{"compound": "orthorhombic RuI₃Cl", "space_group": "Cmcm, No. 63", "method": "r²SCAN+rVV10 shifted to the HSE06 gap", "computed blueshift of the absorption onset from the bandgap [eV]": 0.31, "photon energy hν at the 10 per micron onset of direct absorption [eV]": 1.32, "absorption coefficient at 589 nm from direct transitions [per μm]": 27, "photovoltaic efficiency limit of a 0.5 μm film from direct optical transitions [%]": 20.0}
{"compound": "monoclinic TiCuKSe₃", "space_group": "P2₁/m, No. 11", "method": "r²SCAN shifted to the HSE06 gap", "computed blueshift of the absorption onset from the bandgap [eV]": 0.17, "photon energy hν at the 10 per micron onset of direct absorption [eV]": 1.69, "absorption coefficient at 589 nm from direct transitions [per μm]": 27, "photovoltaic efficiency limit of a 0.5 μm film from direct optical transitions [%]": 20.9}
{"compound": "triclinic NbNa₂KBr₈", "space_group": "P1̄, No. 2", "method": "r²SCAN+rVV10 shifted to the HSE06 gap", "computed blueshift of the absorption onset from the bandgap [eV]": 0.09, "photon energy hν at the 10 per micron onset of direct absorption [eV]": 1.83, "absorption coefficient at 589 nm from direct transitions [per μm]": 24, "photovoltaic efficiency limit of a 0.5 μm film from direct optical transitions [%]": 27.4}
{"compound": "rhombohedral BiY₃Li₄Se₈", "space_group": "R3̄m, No. 166", "method": "r²SCAN shifted to the HSE06 gap + spin-orbit coupling", "computed blueshift of the absorption onset from the bandgap [eV]": 0.38, "photon energy hν at the 10 per micron onset of direct absorption [eV]": 2.79, "absorption coefficient at 589 nm from direct transitions [per μm]": 0.00, "photovoltaic efficiency limit of a 0.5 μm film from direct optical transitions [%]": 9.2}
{"compound": "tetragonal Cd₅OS₄", "space_group": "I4̄m2, No. 119", "method": "r²SCAN shifted to the HSE06 gap", "computed blueshift of the absorption onset from the bandgap [eV]": 0.02, "photon energy hν at the 10 per micron onset of direct absorption [eV]": 3.12, "absorption coefficient at 589 nm from direct transitions [per μm]": 5.2, "photovoltaic efficiency limit of a 0.5 μm film from direct optical transitions [%]": 27.3}
{"compound": "SrNbF6", "space_group": "C2", "method": "r²SCAN shifted to the HSE06 gap", "computed blueshift of the absorption onset from the bandgap [eV]": 0.02, "photon energy hν at the 10 per micron onset of direct absorption [eV]": 8.24, "absorption coefficient at 589 nm from direct transitions [per μm]": 0.00, "photovoltaic efficiency limit of a 0.5 μm film from direct optical transitions [%]": 2.6}
{"compound": "NaCdAuTe2", "space_group": "Pccm", "method": "r²SCAN shifted to the HSE06 gap + spin-orbit coupling", "computed blueshift of the absorption onset from the bandgap [eV]": 0.80, "photon energy hν at the 10 per micron onset of direct absorption [eV]": 2.77, "absorption coefficient at 589 nm from direct transitions [per μm]": 0.15, "photovoltaic efficiency limit of a 0.5 μm film from direct optical transitions [%]": 10.5}
{"compound": "tetragonal Re₂Tl₃OBr₁₀", "space_group": "I4/mmm, No. 139", "method": "r²SCAN+rVV10 shifted to the HSE06 gap", "computed blueshift of the absorption onset from the bandgap [eV]": 0.46, "photon energy hν at the 10 per micron onset of direct absorption [eV]": 1.51, "absorption coefficient at 589 nm from direct transitions [per μm]": 0.99, "photovoltaic efficiency limit of a 0.5 μm film from direct optical transitions [%]": 17.2}
{"compound": "Sr4ScRh2O9", "space_group": "P321", "method": "r²SCAN shifted to the HSE06 gap", "computed blueshift of the absorption onset from the bandgap [eV]": 0.00, "photon energy hν at the 10 per micron onset of direct absorption [eV]": 1.85, "absorption coefficient at 589 nm from direct transitions [per μm]": 2.1, "photovoltaic efficiency limit of a 0.5 μm film from direct optical transitions [%]": 25.7}
{"compound": "orthorhombic CrInZnSe₄", "space_group": "Imma, No. 74", "method": "r²SCAN shifted to the HSE06 gap", "computed blueshift of the absorption onset from the bandgap [eV]": 0.26, "photon energy hν at the 10 per micron onset of direct absorption [eV]": 2.33, "absorption coefficient at 589 nm from direct transitions [per μm]": 3.9, "photovoltaic efficiency limit of a 0.5 μm film from direct optical transitions [%]": 21.3}
{"compound": "rhombohedral ZrSm₃Cs₃S₈", "space_group": "R3̄m, No. 166", "method": "r²SCAN+rVV10 shifted to the HSE06 gap", "remark": "4f levels left out", "computed blueshift of the absorption onset from the bandgap [eV]": 0.46, "photon energy hν at the 10 per micron onset of direct absorption [eV]": 3.43, "absorption coefficient at 589 nm from direct transitions [per μm]": 0.00, "photovoltaic efficiency limit of a 0.5 μm film from direct optical transitions [%]": 3.6}
{"compound": "orthorhombic BiMg", "space_group": "P2₁2₁2₁, No. 19", "method": "r²SCAN+rVV10 shifted to the HSE06 gap", "computed blueshift of the absorption onset from the bandgap [eV]": 0.13, "photon energy hν at the 10 per micron onset of direct absorption [eV]": 1.03, "absorption coefficient at 589 nm from direct transitions [per μm]": 55, "photovoltaic efficiency limit of a 0.5 μm film from direct optical transitions [%]": 5.8}